Simulation summary

| compound | symmetry | functional | remark | E_f [eV/atom] |
|---|---|---|---|---|
| ordered Hf₀.₅Zr₀.₅N | Pmmn | rMS-RPBEl | doubtful: it includes the strain energy of another functional's geometry | -1.60 |